When TlMnScBr6 (P-31c) is calculated with r2SCAN+U+rVV10, the electric field gradient Vzz at Sc is -0.188 ×10²¹ V/m², the Sc-site field-gradient asymmetry parameter is 0.00, the Sc quadrupolar coupling constant CQ (absolute value) is 1.00 MHz, the Sc NQR frequency ν_NQR (highest line) is 0.215 MHz, the electric field gradient Vzz at Br is -12.9 ×10²¹ V/m² and the Br-site field-gradient asymmetry parameter is 0.21. When V2OF5 (Pc) is calculated with r2SCAN+U, the electric field gradient Vzz at O is -0.62 ×10²¹ V/m², the O-site field-gradient asymmetry parameter is 0.45, the O quadrupolar coupling constant CQ (absolute value) is 0.383 MHz and the O NQR frequency ν_NQR (highest line) is 0.111 MHz. We ran r2SCAN on Mg5NiPd2In2 (P4/mbm) and found that its electric field gradient Vzz at Pd is -5.88 ×10²¹ V/m², its Pd-site field-gradient asymmetry parameter is 0.51, its Pd quadrupolar coupling constant CQ (absolute value) is 93.8 MHz, its Pd NQR frequency ν_NQR (highest line) is 26.9 MHz, its electric field gradient Vzz at In is 5.19 ×10²¹ V/m² and its In-site field-gradient asymmetry parameter is 0.43. We ran r2SCAN on TlBa2AcF8 (I-4m2) and found that its electric field gradient Vzz at Tl is -1.56 ×10²¹ V/m², its Tl-site field-gradient asymmetry parameter is 0.00, its electric field gradient Vzz at Ac is 5.21 ×10²¹ V/m², its Ac-site field-gradient asymmetry parameter is 0.00, its electric field gradient Vzz at F is 0.90 ×10²¹ V/m² and its F-site field-gradient asymmetry parameter is 0.51. We ran r2SCAN on Ca3Rh2Ga4 (C2/m) and found that its electric field gradient Vzz at Rh is -2.49 ×10²¹ V/m² and its Rh-site field-gradient asymmetry parameter is 0.83. When FeF3 (C2/m) is calculated with r2SCAN+U+rVV10, the electric field gradient Vzz at Fe is 2.81 ×10²¹ V/m² and the Fe-site field-gradient asymmetry parameter is 0.11. We ran r2SCAN on PrCo(CN)6 (P6_3/mmc) and found that its electric field gradient Vzz at N is -5.47 ×10²¹ V/m², its N-site field-gradient asymmetry parameter is 0.01, its N quadrupolar coupling constant CQ (absolute value) is 2.70 MHz and its N NQR frequency ν_NQR (highest line) is 2.03 MHz. When ScZnAl (P63/mmc) is calculated with r2SCAN, the electric field gradient Vzz at Sc is -3.11 ×10²¹ V/m², the Sc-site field-gradient asymmetry parameter is 0.00, the Sc quadrupolar coupling constant CQ (absolute value) is 16.5 MHz, the Sc NQR frequency ν_NQR (highest line) is 3.54 MHz, the electric field gradient Vzz at Zn is 4.37 ×10²¹ V/m² and the Zn-site field-gradient asymmetry parameter is 0.00. We ran r2SCAN+rVV10 on KYbPS4 (Pnma) and found that its electric field gradient Vzz at K is 1.46 ×10²¹ V/m², its K-site field-gradient asymmetry parameter is 0.18, its K quadrupolar coupling constant CQ (absolute value) is 2.13 MHz, its K NQR frequency ν_NQR (highest line) is 1.07 MHz, its electric field gradient Vzz at P is 0.44 ×10²¹ V/m² and its P-site field-gradient asymmetry parameter is 0.78. When BaPtSbO6 (P312) is calculated with r2SCAN, the electric field gradient Vzz at Ba is -13.5 ×10²¹ V/m², the Ba-site field-gradient asymmetry parameter is 0.19, the Ba quadrupolar coupling constant CQ (absolute value) is 77.1 MHz, the Ba NQR frequency ν_NQR (highest line) is 38.8 MHz, the electric field gradient Vzz at Sb is 9.13 ×10²¹ V/m² and the Sb-site field-gradient asymmetry parameter is 0.25. When Mg2Pd2In (R-3m) is calculated with r2SCAN, the electric field gradient Vzz at Mg is 0.35 ×10²¹ V/m², the Mg-site field-gradient asymmetry parameter is 0.00, the Mg quadrupolar coupling constant CQ (absolute value) is 1.70 MHz, the Mg NQR frequency ν_NQR (highest line) is 0.510 MHz, the electric field gradient Vzz at Pd is -4.92 ×10²¹ V/m² and the Pd-site field-gradient asymmetry parameter is 0.00. When ZrCu3Zn (P2_1/m) is calculated with r2SCAN, the electric field gradient Vzz at Zr is 2.34 ×10²¹ V/m², the Zr-site field-gradient asymmetry parameter is 0.72, the Zr quadrupolar coupling constant CQ (absolute value) is 9.95 MHz, the Zr NQR frequency ν_NQR (highest line) is 2.75 MHz, the electric field gradient Vzz at Zn is 1.43 ×10²¹ V/m² and the Zn-site field-gradient asymmetry parameter is 0.73.